DFT results

- Zn2CaP2 (space group P-3m1), [0001] axis strained uniaxially by -1%: r2SCAN mean electron effective mass 0.33 electron masses